- tetragonal Ba2Eu2BiSbO (No. 107): r2SCAN+rVV10 net magnetization 2.00 μB/atom